Simulation summary

r2SCAN + Boltzmann transport with a constant mean free path gives HfRuGe in P-62m (at the r2SCAN equilibrium geometry) (remark: not checked against measurements) a transverse orbital magnetoresistance Δρ/ρ (averaged over three axes, with field times mean free path at 100 T nm) of 1.1 %, a transverse orbital magnetoresistance Δρ/ρ (averaged over three axes, with field times mean free path at 1000 T nm) of 50 %, a longitudinal orbital magnetoresistance Δρ/ρ (averaged over three axes, with field times mean free path at 100 T nm) of 0.42 % and a longitudinal orbital magnetoresistance Δρ/ρ (averaged over three axes, with field times mean free path at 1000 T nm) of 11 %.

HSE06 + Boltzmann transport with a constant mean free path gives B2 LuZn in Pm-3m (r2SCAN structure) (remark: not checked against measurements) a transverse orbital magnetoresistance Δρ/ρ (averaged over three axes, with field times mean free path at 100 T nm) of 1.3 %, a transverse orbital magnetoresistance Δρ/ρ (averaged over three axes, with field times mean free path at 1000 T nm) of 22 %, a longitudinal orbital magnetoresistance Δρ/ρ (averaged over three axes, with field times mean free path at 100 T nm) of 0.25 % and a longitudinal orbital magnetoresistance Δρ/ρ (averaged over three axes, with field times mean free path at 1000 T nm) of 5.2 %.

r2SCAN + Boltzmann transport with a constant mean free path gives Ba2Cu3P4 in Ibam (r²SCAN geometry, c < a < b setting) (remark: not checked against measurements) a transverse orbital magnetoresistance Δρ/ρ (averaged over three axes, with field times mean free path at 100 T nm) of 1.1 %, a transverse orbital magnetoresistance Δρ/ρ (averaged over three axes, with field times mean free path at 1000 T nm) of 26 %, a longitudinal orbital magnetoresistance Δρ/ρ (averaged over three axes, with field times mean free path at 100 T nm) of 0.29 % and a longitudinal orbital magnetoresistance Δρ/ρ (averaged over three axes, with field times mean free path at 1000 T nm) of 8.2 %.

r2SCAN + Boltzmann transport with a constant mean free path predicts that Y3Os8B6 in Fmmm (r2SCAN structure, axes a < b < c) (remark: not checked against measurements) has a transverse orbital magnetoresistance Δρ/ρ (averaged over three axes, with field times mean free path at 100 T nm) of 3.9 %, a transverse orbital magnetoresistance Δρ/ρ (averaged over three axes, with field times mean free path at 1000 T nm) of 80 %, a longitudinal orbital magnetoresistance Δρ/ρ (averaged over three axes, with field times mean free path at 100 T nm) of 1.8 % and a longitudinal orbital magnetoresistance Δρ/ρ (averaged over three axes, with field times mean free path at 1000 T nm) of 28 %.

r2SCAN + Boltzmann transport with a constant mean free path gives cubic Laves phase CaPt2 (at the r2SCAN equilibrium geometry) (remark: not checked against measurements) a transverse orbital magnetoresistance Δρ/ρ (averaged over three axes, with field times mean free path at 100 T nm) of 1.9 %, a transverse orbital magnetoresistance Δρ/ρ (averaged over three axes, with field times mean free path at 1000 T nm) of 50 %, a longitudinal orbital magnetoresistance Δρ/ρ (averaged over three axes, with field times mean free path at 100 T nm) of 1.3 % and a longitudinal orbital magnetoresistance Δρ/ρ (averaged over three axes, with field times mean free path at 1000 T nm) of 26 %.

LAK + Boltzmann transport with a constant mean free path gives La2Te5 in Cmcm (r2SCAN structure, axes a < c < b) (remark: not checked against measurements; without dispersion, so weakly bound layers or chains may lie too far apart) a transverse orbital magnetoresistance Δρ/ρ (averaged over three axes, with field times mean free path at 100 T nm) of 3.4 %, a transverse orbital magnetoresistance Δρ/ρ (averaged over three axes, with field times mean free path at 1000 T nm) of 200 %, a longitudinal orbital magnetoresistance Δρ/ρ (averaged over three axes, with field times mean free path at 100 T nm) of 4.2 % and a longitudinal orbital magnetoresistance Δρ/ρ (averaged over three axes, with field times mean free path at 1000 T nm) of 21 %.

PBEsol + Boltzmann transport with a constant mean free path gives La2MgCu2 in P4/mbm (at the r2SCAN equilibrium geometry) (remark: not checked against measurements) a transverse orbital magnetoresistance Δρ/ρ (averaged over three axes, with field times mean free path at 100 T nm) of 2.9 %, a transverse orbital magnetoresistance Δρ/ρ (averaged over three axes, with field times mean free path at 1000 T nm) of 72 %, a longitudinal orbital magnetoresistance Δρ/ρ (averaged over three axes, with field times mean free path at 100 T nm) of 1.5 % and a longitudinal orbital magnetoresistance Δρ/ρ (averaged over three axes, with field times mean free path at 1000 T nm) of 28 %.

r2SCAN with spin–orbit coupling + Boltzmann transport with a constant mean free path predicts that Ca3Hg2 in P4/mbm (r2SCAN structure) (remark: not checked against measurements) has a transverse orbital magnetoresistance Δρ/ρ (averaged over three axes, with field times mean free path at 100 T nm) of 4.8 %, a transverse orbital magnetoresistance Δρ/ρ (averaged over three axes, with field times mean free path at 1000 T nm) of 99 %, a longitudinal orbital magnetoresistance Δρ/ρ (averaged over three axes, with field times mean free path at 100 T nm) of 0.60 % and a longitudinal orbital magnetoresistance Δρ/ρ (averaged over three axes, with field times mean free path at 1000 T nm) of 9.1 %.

LAK + Boltzmann transport with a constant mean free path gives YCoGa5 in P4/mmm (at the r2SCAN equilibrium geometry) (remark: not checked against measurements) a transverse orbital magnetoresistance Δρ/ρ (averaged over three axes, with field times mean free path at 100 T nm) of 1.6 %, a transverse orbital magnetoresistance Δρ/ρ (averaged over three axes, with field times mean free path at 1000 T nm) of 45 %, a longitudinal orbital magnetoresistance Δρ/ρ (averaged over three axes, with field times mean free path at 100 T nm) of 0.45 % and a longitudinal orbital magnetoresistance Δρ/ρ (averaged over three axes, with field times mean free path at 1000 T nm) of 9.9 %.

LAK + Boltzmann transport with a constant mean free path gives Nb2CP MAX phase (at the r2SCAN equilibrium geometry) (remark: not checked against measurements) a transverse orbital magnetoresistance Δρ/ρ (averaged over three axes, with field times mean free path at 100 T nm) of 1.2 %, a transverse orbital magnetoresistance Δρ/ρ (averaged over three axes, with field times mean free path at 1000 T nm) of 31 %, a longitudinal orbital magnetoresistance Δρ/ρ (averaged over three axes, with field times mean free path at 100 T nm) of 0.41 % and a longitudinal orbital magnetoresistance Δρ/ρ (averaged over three axes, with field times mean free path at 1000 T nm) of 12 %.

r2SCAN + Boltzmann transport with a constant mean free path predicts that HP-LaPdSn (at the r2SCAN equilibrium geometry) (remark: not checked against measurements) has a transverse orbital magnetoresistance Δρ/ρ (averaged over three axes, with field times mean free path at 100 T nm) of 1.0 %, a transverse orbital magnetoresistance Δρ/ρ (averaged over three axes, with field times mean free path at 1000 T nm) of 57 %, a longitudinal orbital magnetoresistance Δρ/ρ (averaged over three axes, with field times mean free path at 100 T nm) of 0.10 % and a longitudinal orbital magnetoresistance Δρ/ρ (averaged over three axes, with field times mean free path at 1000 T nm) of 1.9 %.

LAK + Boltzmann transport with a constant mean free path gives L12 Zr3In (at the r2SCAN equilibrium geometry) (remark: not checked against measurements) a transverse orbital magnetoresistance Δρ/ρ (averaged over three axes, with field times mean free path at 100 T nm) of 1.5 %, a transverse orbital magnetoresistance Δρ/ρ (averaged over three axes, with field times mean free path at 1000 T nm) of 33 %, a longitudinal orbital magnetoresistance Δρ/ρ (averaged over three axes, with field times mean free path at 100 T nm) of 0.77 % and a longitudinal orbital magnetoresistance Δρ/ρ (averaged over three axes, with field times mean free path at 1000 T nm) of 13 %.

PBEsol + Boltzmann transport with a constant mean free path gives Ni3P in I-4 (r2SCAN structure) (remark: not checked against measurements) a transverse orbital magnetoresistance Δρ/ρ (averaged over three axes, with field times mean free path at 100 T nm) of 2.2 %, a transverse orbital magnetoresistance Δρ/ρ (averaged over three axes, with field times mean free path at 1000 T nm) of 58 %, a longitudinal orbital magnetoresistance Δρ/ρ (averaged over three axes, with field times mean free path at 100 T nm) of 0.94 % and a longitudinal orbital magnetoresistance Δρ/ρ (averaged over three axes, with field times mean free path at 1000 T nm) of 23 %.

r2SCAN with spin–orbit coupling + Boltzmann transport with a constant mean free path predicts that LuRu in Pm-3m (r2SCAN structure) (remark: not checked against measurements) has a transverse orbital magnetoresistance Δρ/ρ (averaged over three axes, with field times mean free path at 100 T nm) of 0.67 %, a transverse orbital magnetoresistance Δρ/ρ (averaged over three axes, with field times mean free path at 1000 T nm) of 21 %, a longitudinal orbital magnetoresistance Δρ/ρ (averaged over three axes, with field times mean free path at 100 T nm) of 0.25 % and a longitudinal orbital magnetoresistance Δρ/ρ (averaged over three axes, with field times mean free path at 1000 T nm) of 7.7 %.

r2SCAN with spin–orbit coupling + Boltzmann transport with a constant mean free path predicts that Fe2P-type Pt2Ge (at the r2SCAN equilibrium geometry) (remark: not checked against measurements) has a transverse orbital magnetoresistance Δρ/ρ (averaged over three axes, with field times mean free path at 100 T nm) of 1.5 %, a transverse orbital magnetoresistance Δρ/ρ (averaged over three axes, with field times mean free path at 1000 T nm) of 49 %, a longitudinal orbital magnetoresistance Δρ/ρ (averaged over three axes, with field times mean free path at 100 T nm) of 0.45 % and a longitudinal orbital magnetoresistance Δρ/ρ (averaged over three axes, with field times mean free path at 1000 T nm) of 12 %.

LAK + Boltzmann transport with a constant mean free path gives orthorhombic WP2 (at the r2SCAN equilibrium geometry, lattice constants ordered a < c < b) (remark: not checked against measurements) a transverse orbital magnetoresistance Δρ/ρ (averaged over three axes, with field times mean free path at 100 T nm) of 0.53 %, a transverse orbital magnetoresistance Δρ/ρ (averaged over three axes, with field times mean free path at 1000 T nm) of 29 %, a longitudinal orbital magnetoresistance Δρ/ρ (averaged over three axes, with field times mean free path at 100 T nm) of 0.089 % and a longitudinal orbital magnetoresistance Δρ/ρ (averaged over three axes, with field times mean free path at 1000 T nm) of 5.0 %.

LAK + Boltzmann transport with a constant mean free path predicts that Li2AuBi in F-43m (at the r2SCAN equilibrium geometry) (remark: not checked against measurements; the lattice has imaginary phonons at 295 K in one or more functionals) has a transverse orbital magnetoresistance Δρ/ρ (averaged over three axes, with field times mean free path at 100 T nm) of 3.8 %, a transverse orbital magnetoresistance Δρ/ρ (averaged over three axes, with field times mean free path at 1000 T nm) of 110 %, a longitudinal orbital magnetoresistance Δρ/ρ (averaged over three axes, with field times mean free path at 100 T nm) of 4.1 % and a longitudinal orbital magnetoresistance Δρ/ρ (averaged over three axes, with field times mean free path at 1000 T nm) of 85 %.

r2SCAN + Boltzmann transport with a constant mean free path gives TiNiAs in Pnma (after r2SCAN structural relaxation, unit cell with b < a < c) (remark: not checked against measurements) a transverse orbital magnetoresistance Δρ/ρ (averaged over three axes, with field times mean free path at 100 T nm) of 2.6 %, a transverse orbital magnetoresistance Δρ/ρ (averaged over three axes, with field times mean free path at 1000 T nm) of 52 %, a longitudinal orbital magnetoresistance Δρ/ρ (averaged over three axes, with field times mean free path at 100 T nm) of 1.7 % and a longitudinal orbital magnetoresistance Δρ/ρ (averaged over three axes, with field times mean free path at 1000 T nm) of 32 %.

LAK + Boltzmann transport with a constant mean free path gives Ti3Ni4 in R-3 (at the r2SCAN equilibrium geometry) (remark: not checked against measurements) a transverse orbital magnetoresistance Δρ/ρ (averaged over three axes, with field times mean free path at 100 T nm) of 3.0 %, a transverse orbital magnetoresistance Δρ/ρ (averaged over three axes, with field times mean free path at 1000 T nm) of 64 %, a longitudinal orbital magnetoresistance Δρ/ρ (averaged over three axes, with field times mean free path at 100 T nm) of 1.8 % and a longitudinal orbital magnetoresistance Δρ/ρ (averaged over three axes, with field times mean free path at 1000 T nm) of 33 %.

PBEsol + Boltzmann transport with a constant mean free path gives Au2HfAl in Fm-3m (at the r2SCAN equilibrium geometry) (remark: not checked against measurements; the lattice has imaginary phonons at 295 K in one or more functionals) a transverse orbital magnetoresistance Δρ/ρ (averaged over three axes, with field times mean free path at 100 T nm) of 0.51 %, a transverse orbital magnetoresistance Δρ/ρ (averaged over three axes, with field times mean free path at 1000 T nm) of 8.0 %, a longitudinal orbital magnetoresistance Δρ/ρ (averaged over three axes, with field times mean free path at 100 T nm) of 0.31 % and a longitudinal orbital magnetoresistance Δρ/ρ (averaged over three axes, with field times mean free path at 1000 T nm) of 6.2 %.

PBEsol + Boltzmann transport with a constant mean free path gives TlCu4S3 in P4/mmm (at the r2SCAN equilibrium geometry) (remark: not checked against measurements) a transverse orbital magnetoresistance Δρ/ρ (averaged over three axes, with field times mean free path at 100 T nm) of 1.7 %, a transverse orbital magnetoresistance Δρ/ρ (averaged over three axes, with field times mean free path at 1000 T nm) of 55 %, a longitudinal orbital magnetoresistance Δρ/ρ (averaged over three axes, with field times mean free path at 100 T nm) of 0.76 % and a longitudinal orbital magnetoresistance Δρ/ρ (averaged over three axes, with field times mean free path at 1000 T nm) of 16 %.

PBEsol + Boltzmann transport with a constant mean free path gives KHg in P-1 (structure optimized with r2SCAN, axes chosen so that c > b > a) (remark: not checked against measurements) a transverse orbital magnetoresistance Δρ/ρ (averaged over three axes, with field times mean free path at 100 T nm) of 3.3 %, a transverse orbital magnetoresistance Δρ/ρ (averaged over three axes, with field times mean free path at 1000 T nm) of 60 %, a longitudinal orbital magnetoresistance Δρ/ρ (averaged over three axes, with field times mean free path at 100 T nm) of 1.7 % and a longitudinal orbital magnetoresistance Δρ/ρ (averaged over three axes, with field times mean free path at 1000 T nm) of 25 %.

LAK + Boltzmann transport with a constant mean free path gives Mn5Si3-type Ti5Si3 (at the r2SCAN equilibrium geometry) (remark: not checked against measurements) a transverse orbital magnetoresistance Δρ/ρ (averaged over three axes, with field times mean free path at 100 T nm) of 1.1 %, a transverse orbital magnetoresistance Δρ/ρ (averaged over three axes, with field times mean free path at 1000 T nm) of 30 %, a longitudinal orbital magnetoresistance Δρ/ρ (averaged over three axes, with field times mean free path at 100 T nm) of 0.36 % and a longitudinal orbital magnetoresistance Δρ/ρ (averaged over three axes, with field times mean free path at 1000 T nm) of 8.3 %.

r2SCAN + Boltzmann transport with a constant mean free path predicts that Zr3O in P6322 (at the r2SCAN equilibrium geometry) (remark: not checked against measurements) has a transverse orbital magnetoresistance Δρ/ρ (averaged over three axes, with field times mean free path at 100 T nm) of 1.1 %, a transverse orbital magnetoresistance Δρ/ρ (averaged over three axes, with field times mean free path at 1000 T nm) of 24 %, a longitudinal orbital magnetoresistance Δρ/ρ (averaged over three axes, with field times mean free path at 100 T nm) of 0.56 % and a longitudinal orbital magnetoresistance Δρ/ρ (averaged over three axes, with field times mean free path at 1000 T nm) of 10 %.